Computed values

At the r2SCAN level, a Cu-on-Ni substitution in Ti$_{2}$NiB$_{2}$ (space group P4/mbm, tetragonal) (1 in 8) shows a unit cell dimension a of 5.540 Å, a lattice constant c of 3.386 Å, an average nearest-neighbor distance at the 4-coordinate dopant site of 2.281 Å and a relative change in mean atomic volume of 0.480 %.
According to r2SCAN, LaTi$_{2}$Ga$_{4}$ (space group I4/mmm, tetragonal) has a unit cell dimension a of 6.902 Å, a lattice constant c of 5.473 Å, a mass per unit volume of 6.542 g/cc, a ⟨d$_{NN}$⟩ of 2.743 Å and a minimum interatomic distance of 2.688 Å.
According to r2SCAN, an In-on-Si substitution (site 6 of 6) in PdSi$_{3}$P$_{2}$ (space group P1, triclinic) (1 in 18) has a unit cell dimension a of 4.854 Å, a unit-cell parameter b of 5.592 Å, a lattice constant c of 8.145 Å, an average nearest-neighbor distance at the 4-coordinate dopant site of 2.521 Å and a relative change in mean atomic volume of 1.681 %.
According to PBEsol, a Fe-on-Nb substitution in NbS (space group P$\bar{6}$m2, hexagonal) (12.5% Fe) has a unit cell dimension a of 3.277 Å, a lattice constant c of 3.266 Å, an average nearest-neighbor distance at the 6-coordinate dopant site of 2.450 Å and a relative change in mean atomic volume of -0.811 %.
According to r2SCAN, a Co-on-Pt substitution (site 2 of 2) in orthorhombic Pt$_{3}$Si (1 in 24) has a unit cell dimension a of 5.655 Å, a unit-cell parameter b of 7.557 Å, a lattice constant c of 5.522 Å, an average nearest-neighbor distance at the 2-coordinate dopant site of 2.506 Å and a relative change in mean atomic volume of -0.585 %.
According to r2SCAN, Ti$_{2}$NbMn$_{3}$ (space group P4/mmm, tetragonal) has a unit cell dimension a of 3.000 Å, a lattice constant c of 8.953 Å, a mass per unit volume of 7.284 g/cc, a ⟨d$_{NN}$⟩ of 2.588 Å and an average distance from Ti to its 14 nearest neighbors of 2.761 Å.
According to r2SCAN, Ga2Al2AsSb3 (space group P3m1) has a unit cell dimension a of 4.261 Å and a lattice constant c of 14.07 Å.
According to r²SCAN+D3(BJ), SnPt$_{2}$S$_{2}$Se$_{4}$ (space group P3m1, trigonal) has a unit cell dimension a of 3.699 Å and a lattice constant c of 16.59 Å.
At the r2SCAN level, a Nb-on-Mo substitution (site 2 of 4) in TaMo$_{15}$ (space group Pm$\bar{3}$m, cubic) (1 in 30) shows a unit cell dimension a of 6.326 Å, an average nearest-neighbor distance at the 8-coordinate dopant site of 2.755 Å and a relative change in mean atomic volume of 0.386 %.
At the r2SCAN level, Ta$_{3}$Nb$_{4}$Fe (space group P4/mmm, tetragonal) shows a unit cell dimension a of 3.252 Å and a lattice constant c of 13.04 Å.
At the r2SCAN level, a Mn-on-Ti substitution in Ti$_{2}$Co$_{3}$Si (space group P6$_{3}$/mmc, hexagonal) (1 in 12) shows a unit cell dimension a of 4.782 Å, a lattice constant c of 7.300 Å, an average nearest-neighbor distance at the 16-coordinate dopant site of 2.757 Å and a relative change in mean atomic volume of -0.021 %.
According to r2SCAN, a Mn-on-Cu substitution in Ru$_{3}$CuAl$_{6}$ (space group C2, monoclinic) (1 in 4) has a unit cell dimension a of 4.336 Å, a unit-cell parameter b of 14.35 Å, a lattice constant c of 4.335 Å, an average nearest-neighbor distance at the 14-coordinate dopant site of 2.751 Å and a relative change in mean atomic volume of -0.466 %.
According to r2SCAN, BaCu2Ga5 (space group Immm) has a unit cell dimension a of 4.162 Å, a unit-cell parameter b of 7.121 Å, a lattice constant c of 10.10 Å, a mass per unit volume of 6.804 g/cc, a ⟨d$_{NN}$⟩ of 2.558 Å and a minimum interatomic distance of 2.366 Å.
At the r2SCAN level, Al$_{21}$Si$_{2}$P$_{10}$As$_{9}$ (space group P3, trigonal) (far pair) shows a unit cell dimension a of 10.45 Å, a lattice constant c of 9.692 Å and a shortest Si–Si distance of 6.843 Å.
At the r2SCAN level, a Cr-on-Re substitution in Li$_{2}$ReO$_{3}$ (space group R$\bar{3}$c, rhombohedral) (1 in 8) shows a unit cell dimension a of 4.965 Å, a lattice constant c of 14.75 Å, an average nearest-neighbor distance at the 6-coordinate dopant site of 2.032 Å and a relative change in mean atomic volume of -1.333 %.
According to r²SCAN+D3(BJ), I substituting for S (site 1 of 4) in AsTeS2 (space group P1) (6.25% I) has a unit cell dimension a of 4.607 Å, a unit-cell parameter b of 5.850 Å, a lattice constant c of 8.859 Å, an average nearest-neighbor distance at the 2-coordinate dopant site of 3.048 Å and a relative change in mean atomic volume of -0.523 %.